| Compound | System | Method | Remark | Result |
|---|---|---|---|---|
| W at the coincidence interface of Rh(111) with TiN(001) | one solute atom per 1.00 nm², matched at 16:11 surface cells, rotated by 4.3°, TiN strained by 2.4% and -0.8% | r²SCAN | not checked against measurements; an idealized interface, with no sites tried inside the TiN; the host has moments that may be an artifact | free-surface segregation energy from a substitutional site in bulk Rh (negative if bound) (solute on the Rh fracture surface) -0.34 eV |
| Ta at the coincidence interface of Rh(111) with β-Si3N4(0001) | one solute atom per 1.56 nm², matched at 25:3 surface cells, rotated by 30°, Si3N4 strained by 2% and 2% | r²SCAN | not checked against measurements; an idealized interface, with no sites tried inside the Si3N4; the host has moments that may be an artifact; the fracture surfaces are metastable; includes a transfer of charge that parted faces wouldn't have | free-surface segregation energy from a substitutional site in bulk Rh (negative if bound) (solute on the Si3N4 fracture surface) 2.34 eV |